crystal & symmetry & case & functional & net spin moment of the cell [μB] & largest spin moment on one atom [μB] \\
\hline
NbTiAlO$_{6}$ & Cc, monoclinic & Ge incorporated on the Al sublattice ($\mathrm{Ge_{Al}}$), site fraction 1/4 & r2SCAN+rVV10 & 1 & 0.389 \\